{"formula": "Co7V3(100) slab", "sg": "C2/m", "case": "6.2 Å thick layer", "xc": "r2SCAN+rVV10", "remark": "doubtful", "D(E) averaged from about 0.2 eV below to about 0.2 eV above EF [states/eV per atom]": 0.628, "spin polarization near EF [%]": -75.14, "maximum atom-resolved spin moment [μB]": 1.937}
{"formula": "NbTaVW(110) slab", "sg": "F-43m", "case": "11.2 Å thick layer", "xc": "r2SCAN", "D(E) averaged from about 0.2 eV below to about 0.2 eV above EF [states/eV per atom]": 1.168}
{"formula": "Mn3Ni2", "sg": "P4/mmm", "case": "(101) surface, 10.8 Å film", "xc": "r2SCAN+rVV10", "D(E) averaged from about 0.2 eV below to about 0.2 eV above EF [states/eV per atom]": 0.470, "spin polarization near EF [%]": -31.04, "maximum atom-resolved spin moment [μB]": 4.234}
{"formula": "Mg2PdY(001) slab", "sg": "Cmcm", "case": "8.2 Å thick layer", "xc": "HSE06", "D(E) averaged from about 0.2 eV below to about 0.2 eV above EF [states/eV per atom]": 0.508}
{"formula": "AlFeMnW(110) slab", "sg": "F-43m", "case": "6.2 Å thick layer", "xc": "SOGGA", "D(E) averaged from about 0.2 eV below to about 0.2 eV above EF [states/eV per atom]": 0.941, "spin polarization near EF [%]": -15.54, "maximum atom-resolved spin moment [μB]": 2.340}
{"formula": "PdSi2Zr2(100) slab", "sg": "Immm", "case": "3.8 Å thick layer", "xc": "SG4", "D(E) averaged from about 0.2 eV below to about 0.2 eV above EF [states/eV per atom]": 0.962}
{"formula": "Co5Fe(10-10) slab", "sg": "P-62m", "case": "3.7 Å thick layer", "xc": "PBEsol", "D(E) averaged from about 0.2 eV below to about 0.2 eV above EF [states/eV per atom]": 1.249, "maximum atom-resolved spin moment [μB]": 2.547}
{"formula": "AlMg2Pd(11-20) slab", "sg": "P63/mmc", "case": "10.9 Å thick layer", "xc": "vdW-DF-C09", "D(E) averaged from about 0.2 eV below to about 0.2 eV above EF [states/eV per atom]": 0.498}
{"formula": "NbSe6Zr2", "sg": "C2/m", "xc": "BEEF-vdW", "D(E) averaged from about 0.2 eV below to about 0.2 eV above EF [states/eV per atom]": 0.393}
{"formula": "Fe4Mn(010) slab", "sg": "Fmmm", "case": "7.8 Å thick layer", "xc": "rMS-RPBEl", "remark": "doubtful", "D(E) averaged from about 0.2 eV below to about 0.2 eV above EF [states/eV per atom]": 0.962, "spin polarization near EF [%]": -13.89, "maximum atom-resolved spin moment [μB]": 2.655}
{"formula": "Ru", "sg": "R-3m", "case": "(0001) surface, 17.1 Å film", "xc": "OFR2", "D(E) averaged from about 0.2 eV below to about 0.2 eV above EF [states/eV per atom]": 1.006}
{"formula": "CSi4(101) slab", "sg": "I41/amd", "case": "10.4 Å thick layer", "xc": "HSE12s", "D(E) averaged from about 0.2 eV below to about 0.2 eV above EF [states/eV per atom]": 0.242}
{"formula": "CoRh2(10-10) slab", "sg": "P-3m1", "case": "9.1 Å thick layer", "xc": "HSE06", "D(E) averaged from about 0.2 eV below to about 0.2 eV above EF [states/eV per atom]": 0.545, "spin polarization near EF [%]": -17.89, "maximum atom-resolved spin moment [μB]": 2.384}
{"formula": "Ge2Te3", "sg": "R-3m", "case": "sheet, 1 ML", "xc": "TM", "D(E) averaged from about 0.2 eV below to about 0.2 eV above EF [states/eV per atom]": 0.586}
{"formula": "C5Ta4W", "sg": "I4/mmm", "xc": "r2SCAN+SOC", "D(E) averaged from about 0.2 eV below to about 0.2 eV above EF [states/eV per atom]": 0.352}
{"formula": "Zr4CoNi", "sg": "I422", "xc": "LDA", "D(E) averaged from about 0.2 eV below to about 0.2 eV above EF [states/eV per atom]": 1.196}
{"formula": "In2MgSc3(110) slab", "sg": "P4/mmm", "case": "7.5 Å thick layer", "xc": "r2SCAN+rVV10", "D(E) averaged from about 0.2 eV below to about 0.2 eV above EF [states/eV per atom]": 1.182}
{"formula": "Ag5Au4In", "case": "(100) film, thickness ≈ 7 Å, indices referred to the ordered cell, Cu substituted for the outermost Ag", "xc": "PBEsol", "remark": "doubtful", "D(E) averaged from about 0.2 eV below to about 0.2 eV above EF [states/eV per atom]": 0.304}
{"formula": "GaZnZr4(101) slab", "sg": "P4/mcc", "case": "4.1 Å thick layer", "xc": "r2SCAN", "D(E) averaged from about 0.2 eV below to about 0.2 eV above EF [states/eV per atom]": 1.237}
{"formula": "Cu3In2(0001) slab", "sg": "P-3m1", "case": "16.1 Å thick layer", "xc": "vdW-DF3-opt1", "D(E) averaged from about 0.2 eV below to about 0.2 eV above EF [states/eV per atom]": 0.361}
{"formula": "Ag5HfMg4(101) slab", "sg": "P4/mmm", "case": "6.3 Å thick layer", "xc": "PBEsol", "D(E) averaged from about 0.2 eV below to about 0.2 eV above EF [states/eV per atom]": 0.526}
{"formula": "Al2PtSiSr(100) slab", "sg": "I4mm", "case": "10.5 Å thick layer", "xc": "SCAN+rVV10", "remark": "doubtful", "D(E) averaged from about 0.2 eV below to about 0.2 eV above EF [states/eV per atom]": 0.370}
{"formula": "Pt2Ag", "sg": "P21/m", "case": "(100) surface, 8.1 Å film", "xc": "r2SCAN", "D(E) averaged from about 0.2 eV below to about 0.2 eV above EF [states/eV per atom]": 1.110}
{"formula": "IrPt2S6", "sg": "C2/m", "case": "sheet, 2 ML", "xc": "rev-vdW-DF2", "D(E) averaged from about 0.2 eV below to about 0.2 eV above EF [states/eV per atom]": 0.462}
{"formula": "Ta5Te2", "sg": "I4/mmm", "xc": "rMS-RPBEl", "D(E) averaged from about 0.2 eV below to about 0.2 eV above EF [states/eV per atom]": 0.743}
{"formula": "GeIrPd(100) slab", "sg": "P4/nmm", "case": "7.7 Å thick layer", "xc": "r2SCAN", "D(E) averaged from about 0.2 eV below to about 0.2 eV above EF [states/eV per atom]": 0.548}
{"formula": "Co4IrNi3(11-20) slab", "sg": "P3m1", "case": "5.1 Å thick layer", "xc": "HSE06", "remark": "doubtful: the cells may be in different spin or electronic states, so their differences needn't come from the stated change", "D(E) averaged from about 0.2 eV below to about 0.2 eV above EF [states/eV per atom]": 0.163, "spin polarization near EF [%]": 53.51, "maximum atom-resolved spin moment [μB]": 2.231}
{"formula": "O4RuW(010) slab", "sg": "Cmmm", "case": "10.3 Å thick layer", "xc": "r2SCAN+rVV10", "D(E) averaged from about 0.2 eV below to about 0.2 eV above EF [states/eV per atom]": 0.417}
{"formula": "C2HfNTi2(11-20) slab", "sg": "P3m1", "case": "4.7 Å thick layer", "xc": "r2SCAN", "D(E) averaged from about 0.2 eV below to about 0.2 eV above EF [states/eV per atom]": 0.419}
{"formula": "epsilon-FeSi-type NiSi(001) slab", "case": "6.7 Å thick layer", "xc": "r2SCAN", "D(E) averaged from about 0.2 eV below to about 0.2 eV above EF [states/eV per atom]": 0.352}
{"formula": "BMo4Si(101) slab", "sg": "P4/mcc", "case": "5.5 Å thick layer", "xc": "LDA", "D(E) averaged from about 0.2 eV below to about 0.2 eV above EF [states/eV per atom]": 0.658}
{"formula": "F8Fe2Mn(110) slab", "sg": "I-42m", "case": "10.0 Å thick layer", "xc": "PBEsol", "remark": "not the ground state", "D(E) averaged from about 0.2 eV below to about 0.2 eV above EF [states/eV per atom]": 0.539, "spin polarization near EF [%]": -78.54}